Formula  Symmetry  Method  ΔE$_f$ [eV/atom]
Y$_3$O$_4$Br  P4/mmm, No. 123  LDA  -3.61